Simulation summary

r2SCAN predicts that Sr8PtAgAu2 (No. 10) has a plasma frequency of 2.69 eV, a rms Fermi velocity of 4.86 ×10⁵ m/s, a resistivity times mean free path of 34.5 ×10⁻¹⁶ Ω m², a lowest plasma frequency of 2.35 eV, a highest plasma frequency of 2.88 eV and a resistivity times mean free path along best axis of 30.1 ×10⁻¹⁶ Ω m².

r2SCAN+rVV10 gives In3SnS6 (P21/m) a plasma frequency of 1.80 eV, a rms Fermi velocity of 5.51 ×10⁵ m/s, a resistivity times mean free path of 84.6 ×10⁻¹⁶ Ω m², a lowest plasma frequency of 0.82 eV, a highest plasma frequency of 2.82 eV and a resistivity times mean free path along best axis of 34.6 ×10⁻¹⁶ Ω m².

r2SCAN gives RhPd6Cu (No. 123) a plasma frequency of 4.93 eV, a rms Fermi velocity of 3.87 ×10⁵ m/s, a resistivity times mean free path of 10.0 ×10⁻¹⁶ Ω m², a lowest plasma frequency of 4.14 eV, a highest plasma frequency of 5.28 eV and a resistivity times mean free path along best axis of 8.71 ×10⁻¹⁶ Ω m².

r2SCAN predicts that Pt4GaBi5 (No. 12) has a plasma frequency of 4.46 eV, a rms Fermi velocity of 6.77 ×10⁵ m/s, a resistivity times mean free path of 17.6 ×10⁻¹⁶ Ω m², a lowest plasma frequency of 3.45 eV, a highest plasma frequency of 4.90 eV and a resistivity times mean free path along best axis of 14.2 ×10⁻¹⁶ Ω m².

r2SCAN predicts that URh2Si2 (No. 139) has a plasma frequency of 2.51 eV, a rms Fermi velocity of 2.65 ×10⁵ m/s, a resistivity times mean free path of 22.3 ×10⁻¹⁶ Ω m², a lowest plasma frequency of 1.86 eV, a highest plasma frequency of 2.78 eV and a resistivity times mean free path along best axis of 17.9 ×10⁻¹⁶ Ω m².

r2SCAN predicts that AgBi2RuO8 (Cmmm) has a plasma frequency of 2.30 eV, a rms Fermi velocity of 4.23 ×10⁵ m/s, a resistivity times mean free path of 42.0 ×10⁻¹⁶ Ω m², a lowest plasma frequency of 2.04 eV, a highest plasma frequency of 2.42 eV and a resistivity times mean free path along best axis of 37.4 ×10⁻¹⁶ Ω m².

r2SCAN predicts that PdPt5Sn2 (No. 55) has a plasma frequency of 2.12 eV, a rms Fermi velocity of 3.12 ×10⁵ m/s, a resistivity times mean free path of 37.5 ×10⁻¹⁶ Ω m², a lowest plasma frequency of 1.96 eV, a highest plasma frequency of 2.39 eV and a resistivity times mean free path along best axis of 27.2 ×10⁻¹⁶ Ω m².

r2SCAN predicts that Ni3Au2Al2 (No. 166) has a plasma frequency of 5.57 eV, a rms Fermi velocity of 5.78 ×10⁵ m/s, a resistivity times mean free path of 9.39 ×10⁻¹⁶ Ω m², a lowest plasma frequency of 5.47 eV, a highest plasma frequency of 5.62 eV and a resistivity times mean free path along best axis of 9.17 ×10⁻¹⁶ Ω m².

r2SCAN predicts that Ca2Zn (I4/mmm) has a plasma frequency of 4.71 eV, a rms Fermi velocity of 5.73 ×10⁵ m/s, a resistivity times mean free path of 14.1 ×10⁻¹⁶ Ω m², a lowest plasma frequency of 4.64 eV, a highest plasma frequency of 4.84 eV and a resistivity times mean free path along best axis of 13.2 ×10⁻¹⁶ Ω m².

r2SCAN gives KNi2In9 (No. 191) a plasma frequency of 3.87 eV, a rms Fermi velocity of 6.82 ×10⁵ m/s, a resistivity times mean free path of 23.9 ×10⁻¹⁶ Ω m², a lowest plasma frequency of 3.44 eV, a highest plasma frequency of 4.63 eV and a resistivity times mean free path along best axis of 17.4 ×10⁻¹⁶ Ω m².

r2SCAN predicts that Ca2NiIn8 (No. 123) has a plasma frequency of 5.23 eV, a rms Fermi velocity of 7.72 ×10⁵ m/s, a resistivity times mean free path of 15.1 ×10⁻¹⁶ Ω m², a lowest plasma frequency of 4.34 eV, a highest plasma frequency of 5.63 eV and a resistivity times mean free path along best axis of 13.5 ×10⁻¹⁶ Ω m².

r2SCAN gives Ba2Ag2Al3 (No. 12) a plasma frequency of 3.38 eV, a rms Fermi velocity of 4.86 ×10⁵ m/s, a resistivity times mean free path of 22.9 ×10⁻¹⁶ Ω m², a lowest plasma frequency of 1.57 eV, a highest plasma frequency of 4.06 eV and a resistivity times mean free path along best axis of 14.6 ×10⁻¹⁶ Ω m².

r2SCAN gives CoIr5Ga4 (No. 123) a plasma frequency of 3.97 eV, a rms Fermi velocity of 5.40 ×10⁵ m/s, a resistivity times mean free path of 20.8 ×10⁻¹⁶ Ω m², a lowest plasma frequency of 3.35 eV, a highest plasma frequency of 4.25 eV and a resistivity times mean free path along best axis of 17.6 ×10⁻¹⁶ Ω m².

r2SCAN+rVV10 gives NiSe2Br (C2/m) a plasma frequency of 2.07 eV, a rms Fermi velocity of 3.02 ×10⁵ m/s, a resistivity times mean free path of 37.0 ×10⁻¹⁶ Ω m², a lowest plasma frequency of 0.70 eV, a highest plasma frequency of 2.79 eV and a resistivity times mean free path along best axis of 20.3 ×10⁻¹⁶ Ω m².

r2SCAN gives μ-W6Fe7 a plasma frequency of 1.93 eV, a rms Fermi velocity of 1.42 ×10⁵ m/s, a resistivity times mean free path of 20.9 ×10⁻¹⁶ Ω m², a lowest plasma frequency of 1.92 eV, a highest plasma frequency of 1.93 eV and a resistivity times mean free path along best axis of 20.5 ×10⁻¹⁶ Ω m².

r2SCAN gives Ag3Ga (P-6m2) a plasma frequency of 7.37 eV, a rms Fermi velocity of 11.9 ×10⁵ m/s, a resistivity times mean free path of 11.5 ×10⁻¹⁶ Ω m², a lowest plasma frequency of 7.14 eV, a highest plasma frequency of 7.80 eV and a resistivity times mean free path along best axis of 11.3 ×10⁻¹⁶ Ω m².

r2SCAN predicts that NiIr5 (Cm) has a plasma frequency of 4.32 eV, a rms Fermi velocity of 2.97 ×10⁵ m/s, a resistivity times mean free path of 8.96 ×10⁻¹⁶ Ω m², a lowest plasma frequency of 3.17 eV, a highest plasma frequency of 5.87 eV and a resistivity times mean free path along best axis of 5.62 ×10⁻¹⁶ Ω m².

r2SCAN gives MgHfPd4Zn2 (No. 123) a plasma frequency of 5.67 eV, a rms Fermi velocity of 6.69 ×10⁵ m/s, a resistivity times mean free path of 11.1 ×10⁻¹⁶ Ω m², a lowest plasma frequency of 3.97 eV, a highest plasma frequency of 6.35 eV and a resistivity times mean free path along best axis of 8.88 ×10⁻¹⁶ Ω m².

r2SCAN gives HfZr (No. 187) a plasma frequency of 3.93 eV, a rms Fermi velocity of 4.57 ×10⁵ m/s, a resistivity times mean free path of 15.3 ×10⁻¹⁶ Ω m², a lowest plasma frequency of 3.80 eV, a highest plasma frequency of 4.00 eV and a resistivity times mean free path along best axis of 14.7 ×10⁻¹⁶ Ω m².

r2SCAN gives CaScZn10 (No. 47) a plasma frequency of 5.07 eV, a rms Fermi velocity of 7.13 ×10⁵ m/s, a resistivity times mean free path of 14.5 ×10⁻¹⁶ Ω m², a lowest plasma frequency of 4.42 eV, a highest plasma frequency of 5.80 eV and a resistivity times mean free path along best axis of 12.1 ×10⁻¹⁶ Ω m².

r2SCAN gives Nb3Mo3B4 (No. 38) a plasma frequency of 4.16 eV, a rms Fermi velocity of 4.80 ×10⁵ m/s, a resistivity times mean free path of 14.2 ×10⁻¹⁶ Ω m², a lowest plasma frequency of 3.83 eV, a highest plasma frequency of 4.48 eV and a resistivity times mean free path along best axis of 12.4 ×10⁻¹⁶ Ω m².

r2SCAN+rVV10 gives Sn4SbSeS2 (P2/m) a plasma frequency of 4.22 eV, a rms Fermi velocity of 7.19 ×10⁵ m/s, a resistivity times mean free path of 21.4 ×10⁻¹⁶ Ω m², a lowest plasma frequency of 3.87 eV, a highest plasma frequency of 4.42 eV and a resistivity times mean free path along best axis of 19.5 ×10⁻¹⁶ Ω m².

r2SCAN+rVV10 gives BiHfTe (No. 166) a plasma frequency of 4.12 eV, a rms Fermi velocity of 6.62 ×10⁵ m/s, a resistivity times mean free path of 20.1 ×10⁻¹⁶ Ω m², a lowest plasma frequency of 1.87 eV, a highest plasma frequency of 4.87 eV and a resistivity times mean free path along best axis of 14.6 ×10⁻¹⁶ Ω m².

r2SCAN gives InGa5Sn (No. 123) a plasma frequency of 8.73 eV, a rms Fermi velocity of 12.4 ×10⁵ m/s, a resistivity times mean free path of 8.38 ×10⁻¹⁶ Ω m², a lowest plasma frequency of 8.65 eV, a highest plasma frequency of 8.77 eV and a resistivity times mean free path along best axis of 8.34 ×10⁻¹⁶ Ω m².